Calculated properties

Cu2ZnSnSe3Te (Cm, monoclinic) by PBEsol → N(E) within ~0.2 eV of E_F 0.087 states/eV per atom, Voigt–Reuss–Hill shear modulus 24.22 GPa, E_Hill 64.35 GPa, Poisson's ratio (Voigt–Reuss–Hill average) 0.329, longitudinal sound velocity v_l (polycrystalline) 4.021 km/s, v_t (polycrystal) 2.032 km/s
WRuCo2 (P4/mmm, tetragonal) by LDA (VWN) → N(E) within ~0.2 eV of E_F 0.850 states/eV per atom, average Fermi velocity 3.117 10⁵ m/s
AgTaNbMo3 (Cmm2) by r2SCAN → N(E) within ~0.2 eV of E_F 0.736 states/eV per atom, free-carrier plasma energy averaged over all directions 5.828 eV, (ρλ)_avg over directions 8.406 10⁻¹⁶ Ω m²
Y3Sb2Te (P-3m1, trigonal) by LDA → N(E) within ~0.2 eV of E_F 0.298 states/eV per atom, Voigt–Reuss–Hill shear modulus 41.61 GPa, E_Hill 104.1 GPa, elastic stiffness constant C11 123.0 GPa, elastic stiffness constant C12 34.93 GPa, elastic stiffness constant C13 52.23 GPa
Ti6Cd2Cu (Fmmm, orthorhombic), ε_[010] = +1.5%, uniaxial by r2SCAN-L → N(E) within ~0.2 eV of E_F 0.837 states/eV per atom
TaAgPtPd (I-4m2, tetragonal) by HSE06 → N(E) within ~0.2 eV of E_F 0.732 states/eV per atom, average Fermi velocity 2.967 10⁵ m/s
AgScZr2 (P4mm, tetragonal) by r2SCAN → N(E) within ~0.2 eV of E_F 1.218 states/eV per atom, average Fermi velocity 2.258 10⁵ m/s, free-carrier plasma energy averaged over all directions 3.550 eV, free-carrier plasma energy in the ab plane 3.665 eV, ħω_p,c 3.308 eV, (ρλ)_avg over directions 12.44 10⁻¹⁶ Ω m²
Heusler FeCo2In (Fm-3m) by r2SCAN+rVV10 → N(E) within ~0.2 eV of E_F 0.652 states/eV per atom, average Fermi velocity 3.691 10⁵ m/s, spin polarisation in the vicinity of the Fermi level -48.58 %, maximum atom-resolved spin moment 3.057 μB
RuIr5 (Cmmm, orthorhombic) by r2SCAN+rVV10 → N(E) within ~0.2 eV of E_F 0.820 states/eV per atom
Nb3VSn2 (Amm2, orthorhombic), in the unit cell of HfNb3Sn2 by SCAN+rVV10 → N(E) within ~0.2 eV of E_F 0.486 states/eV per atom
Na2HgTe2 (P21/m), on the lattice of In2HgTe2 by PBEsol → N(E) within ~0.2 eV of E_F 0.611 states/eV per atom
Ag2Cu3 (R-3m, rhombohedral) by LDA (VWN) → N(E) within ~0.2 eV of E_F 0.279 states/eV per atom
NbZrW (Imma, orthorhombic), in the unit cell of NbVW by r2SCAN → N(E) within ~0.2 eV of E_F 0.715 states/eV per atom, free-carrier plasma energy averaged over all directions 4.678 eV, (ρλ)_avg over directions 11.27 10⁻¹⁶ Ω m²
TaNbMn (Imma) by PBEsol → N(E) within ~0.2 eV of E_F 0.926 states/eV per atom, spin polarisation in the vicinity of the Fermi level 15.90 %, maximum atom-resolved spin moment 0.813 μB
Au4CuSi (Cmmm), on the lattice of Au4CuGa by rev-vdW-DF2 → N(E) within ~0.2 eV of E_F 0.320 states/eV per atom
CaRuNiO6 (P312) by LDA+U → N(E) within ~0.2 eV of E_F 0.498 states/eV per atom, spin polarisation in the vicinity of the Fermi level 70.80 %, maximum atom-resolved spin moment 1.062 μB
Y3Au2In (P4/mmm, tetragonal), (100) plane strained biaxially by +2% by PBEsol → N(E) within ~0.2 eV of E_F 0.689 states/eV per atom, strain energy E_s 5.588 meV atom⁻¹, average in-plane normal stress (+ tensile, − compressive) 2.061 GPa
SrCuZn2In (Imm2, orthorhombic), in the unit cell of SrAgZn2In by HSE06 → N(E) within ~0.2 eV of E_F 0.489 states/eV per atom
V2B3 (Cmcm), +3% uniaxial strain along [100], other dimensions held by r2SCAN → N(E) within ~0.2 eV of E_F 0.403 states/eV per atom, strain energy E_s 11.32 meV atom⁻¹, uniaxial stress σ (positive in tension) 14.17 GPa
MoCu4 (I4/m, tetragonal) by r2SCAN+rVV10 → N(E) within ~0.2 eV of E_F 0.777 states/eV per atom
Fe2CoGe (P4/mmm, tetragonal), (100) biaxial strain, ε_∥ = +1%, ε_⊥ = 0 by optB88-vdW → N(E) within ~0.2 eV of E_F 0.976 states/eV per atom, average Fermi velocity 1.864 10⁵ m/s, spin polarisation in the vicinity of the Fermi level -69.08 %, maximum atom-resolved spin moment 2.341 μB
Zr2TiTe6 (R-3, rhombohedral) by r2SCAN+rVV10 → N(E) within ~0.2 eV of E_F 0.332 states/eV per atom
WN (Cm, monoclinic) by r2SCAN → N(E) within ~0.2 eV of E_F 0.113 states/eV per atom, (ρλ)_avg over directions 42.57 10⁻¹⁶ Ω m²
WNi2 (Immm, orthorhombic), (001) biaxial strain, ε_∥ = +2%, ε_⊥ = 0 by optB88-vdW → N(E) within ~0.2 eV of E_F 0.634 states/eV per atom, average Fermi velocity 4.144 10⁵ m/s